First-principles data

Q: What does N12 give for W5V3 in Im-3m, no. 229?
A: The E_f is -0.05 eV atom⁻¹.

Q: What does PBEsol give for HgZnCd4Se6 in P1, no. 1?
A: The E_f is -0.52 eV atom⁻¹.

Task: estimate the PET-MAD-S 1.6 (machine-learned potential) result for ordered Sc0.25In0.25Al0.5N in P-4m2, no. 115.
Answer: E_f -1.24 eV atom⁻¹

Q: What does LDA give for CuGa3Bi2Se2 in P-4m2?
A: The E_f is -0.16 eV atom⁻¹.

Q: What does LDA give for V3Ir5 in Amm2 (remark: doubtful: it includes the strain energy of another functional's geometry)?
A: The E_f is -0.49 eV atom⁻¹.

Q: What does GAM give for RhKF6 in R-3, no. 148?
A: The E_f is -1.87 eV atom⁻¹.

When PbO2 (Pbcn) is measured, the formation enthalpy is -265.8 kJ/mol (α, 298 K).
Q: What does MACE-MPA-0 (machine-learned potential) give for alpha-PbO2?
A: The E_f is -0.99 eV atom⁻¹.

Task: estimate the PBEsol result for ordered AgBa0.5Sr0.5Sb in P-4m2, no. 115.
Answer: E_f -0.48 eV atom⁻¹

Q: What does PET-MAD-S 1.6 (machine-learned potential) give for MgLi2Cl2Br2 in Cmmm, no. 65?
A: The E_f is -1.97 eV atom⁻¹.

Q: What does SCAN+rVV10 give for In5CoLa in P4/mmm, no. 123?
A: The E_f is -0.38 eV atom⁻¹.

Task: estimate the LDA result for RbLiGeF6 in P312 (remark: doubtful: it includes the strain energy of another functional's geometry).
Answer: E_f -2.94 eV atom⁻¹

Task: estimate the HSE06 result for AgSrSi3 in I4mm, no. 107 (remark: doubtful: it includes the strain energy of another functional's geometry).
Answer: E_f -0.15 eV atom⁻¹

Task: estimate the PBEsol result for Rh2CuAl3 in P4/mmm.
Answer: E_f -0.81 eV atom⁻¹

Task: estimate the LAK result for SrMg2Sn2 in I4/mmm.
Answer: E_f -0.35 eV atom⁻¹

Task: estimate the r2SCAN result for AgK5O2Po in P4/mmm, no. 123.
Answer: E_f -1.10 eV atom⁻¹

Task: estimate the WC result for Ti2RuHfN2 in Pm, no. 6 (remark: doubtful: it includes the strain energy of another functional's geometry).
Answer: E_f -1.07 eV atom⁻¹

Task: estimate the r2SCAN result for Ga3PtSc2 in P3m1, no. 156.
Answer: E_f -0.89 eV atom⁻¹

Task: estimate the PBEsol result for NbMo2SiC4 in P3m1.
Answer: E_f 0.15 eV atom⁻¹

Q: What does mBEEF give for CsRb2PF6 in R3?
A: The E_f is -2.65 eV atom⁻¹.

Task: estimate the HSE06+D3(BJ) result for Zr4S2TeSe5 in P1 (remark: doubtful: it includes the strain energy of another functional's geometry).
Answer: E_f -1.54 eV atom⁻¹

Q: What does LDA give for Pb3ZnO4 in Pmm2, no. 25 (remark: doubtful: it includes the strain energy of another functional's geometry)?
A: The E_f is -1.32 eV atom⁻¹.

Task: estimate the AM05 result for CuAu2In4 in R-3m (remark: doubtful: it includes the strain energy of another functional's geometry).
Answer: E_f -0.14 eV atom⁻¹

Q: What does rSCAN give for V4CoZn in P4/mmm (remark: doubtful: it includes the strain energy of another functional's geometry)?
A: The E_f is -0.01 eV atom⁻¹.

Q: What does r2SCAN+SOC give for InAgSr in C2/m, no. 12?
A: The E_f is -0.43 eV atom⁻¹.

Q: What does PBEsol give for Cs2KMoCl6 in Fm-3m?
A: The E_f is -1.63 eV atom⁻¹.

Task: estimate the HSE06 result for AgPtZn2 in P4/mmm, no. 123 (remark: doubtful: it includes the strain energy of another functional's geometry).
Answer: E_f -0.37 eV atom⁻¹

Q: What does MACE-MPA-0 (machine-learned potential) give for Ni2Sc4InMg3 in Amm2, no. 38?
A: The E_f is -0.30 eV atom⁻¹.

Q: What does r2SCAN give for ordered Hf0.5Ti0.5RuO4 in Cmmm, no. 65?
A: The E_f is -2.30 eV atom⁻¹.

Q: What does r2SCAN+SOC give for ordered Mg0.5Cd0.5Pt in I4/mmm, no. 139?
A: The E_f is -0.61 eV atom⁻¹.

Q: What does PBEsol give for NiRh3Ca2 in R-3m, no. 166?
A: The E_f is -0.35 eV atom⁻¹.

Task: estimate the r2SCAN result for ordered Al0.5In0.5As0.5Sb0.5 in R3m, no. 160.
Answer: E_f -0.35 eV atom⁻¹

Q: What does LDA give for ZrTiTe4Br4 in C2?
A: The E_f is -1.02 eV atom⁻¹.